Simulation summary

c-BN, interstitial argon
functional: r2SCAN with HSE06 band edges
remark: the carriers may be the host's own; a lower state may be missing; a further charge may be stable
maximum stable charge state, q_max: 2 e
lower limit of the stable charge states: -2 e

bare, unpassivated (-111) surface of the monoclinic polymorph of HfO2, C atom (in C12H10Co2O6; bonded to O and Co; one of 4 alike) of reacted dicobalt hexacarbonyl tert-butylacetylene (rearranged), 0.76 nm⁻² coverage
functional: PBEsol ΔSCF on r2SCAN+rVV10 geometries
remark: not checked against measurements; other products may be lower; less sure, as electrons probably drifted into a level that the hole pulls down
core-level C 1s binding-energy shift (relative to C bonded to O and Co in gaseous CCTBA, a mean over 6 such atoms): -0.11 eV

amorphous Ga-Zn oxide (Ga:Zn = 1:2), O atom (bonded to 1 Ga and 3 Zn; 3.21 Å from the defect) at interstitial H (charge +1; as a hydroxyl; nearest metals Zn at 2.2 Å, Ga at 2.5 Å, Zn at 2.5 Å, Zn at 2.9 Å and Ga at 3.0 Å)
functional: DFT (r2SCAN)
remark: such values missed their lab check; a learned potential made the glass
¹⁷O NMR quadrupolar coupling parameter C_Q: -3.43 MHz
EFG asymmetry parameter η: 0.55

amorphous Al2O3 with 7.2 OH per nm², C atom (in a molecule with no bond to the surface; bonded to H, 2 C and Ru; C-C 1.44 to 1.52 Å, C-Ru 2.15 Å; one of 4 alike) of intact adsorbed (benzene)(1,3-cyclohexadiene)ruthenium, coverage 0.90 per nm²
functional: HSE06 ΔSCF on r2SCAN+rVV10 geometries
remark: its lab check passed, but had no case like this; one small patch, and a learned potential made the glass; the surface is metastable, as it has a lower form
EB(C 1s) (adsorbate-free surface E_vac = 0, calibrated to one experimental line): 288.59 eV

bare TiN(100), Cl atom (bonded to Ti of the surface; one of 2 alike) of intact adsorbed GaCl3, coverage 0.86 per nm²
functional: r2SCAN on r2SCAN+rVV10 geometries
remark: partly dissociated, with a bond stretched by over 18%; at best metastable, as a reacted form is lower
ground-state q_Bader(Cl): -0.69 e
final-state Bader charge of Cl, including the core-hole charge: -0.04 e
number of electrons gained by the adsorbate on core-hole formation from Bader analysis, which overestimates the charge transfer: 0.45

Ag(111) surface, no adsorbates or surface termination groups, reaction ZnEt2 → ZnEt* + Et* (dissociative adsorption), lateral cell area of 1.15 nm²
functional: rev-vdW-DF2//r2SCAN+rVV10
remark: r2SCAN+rVV10 missed its lab check on barriers
activation energy with respect to the adsorbed reactant: 0.30 eV
energy of the transition state above the separated reactants: -0.33 eV
backward reaction barrier: 0.11 eV
maximum uphill energy along the reaction pathway, from any state to any later one: 0.30 eV

amorphous gallium zinc oxide with an atomic Ga:Zn ratio of 1:1, O atom (bonded to 1 Ga and 3 Zn at 1.88 to 2.14 Å), quenched, defect-free, sample ID 7
functional: r2SCAN with semicore states
remark: such values missed their lab check; a learned potential made the glass; the sign means little, as η is near 1
¹⁷O NMR quadrupolar coupling parameter C_Q: 1.69 MHz

Ni(CH2CHCH2)2(a) → Ni(CH2CHCH2)(CH2CHCH)(a) + H(a) on Si-terminated NiSi2(111) predosed to a coverage of 5.2 I atoms/nm², lateral cell area: 1.15 nm²
functional: harmonic transition-state theory on optB88-vdW//rev-vdW-DF2
remark: the same calculation in rev-vdW-DF2 missed its lab check on clean surfaces' barriers; may be too fast, as any rise to the separated fragments isn't counted
lg(k_fwd/s⁻¹) at 200 °C: 4.1
lg(k_fwd/s⁻¹) at 300 °C: 5.7
lg(k_fwd/s⁻¹) at 400 °C: 6.8
log10(sr) at 300 °C, with sr the reactive sticking coefficient without blocking by the layer: 0.0